DFT results

r²SCAN run on amorphous InGaZnO4 of low density (4.75 g/cm³), O atom (of a hydroxyl; neighbours Zn at 2.00 Å (which has 3 O), In at 2.20 Å (5 O), In at 2.36 Å (6 O); H at 0.966 Å; 0.97 Å from the defect) at interstitial H (charge -1; as a hydroxyl; nearest metals Zn at 2.4 Å, In at 2.7 Å, In at 2.8 Å, Zn at 2.9 Å and In at 2.9 Å) (remark: such values missed their lab check; a learned potential made the glass; metals trap two of the electrons, and in HSE06 such forms are almost never as stable as charge +1; includes a lasting rearrangement of the glass) finished: ¹⁷O QCC (C_Q) = -6.35 MHz, asymmetry η_Q of the quadrupole coupling tensor = 0.29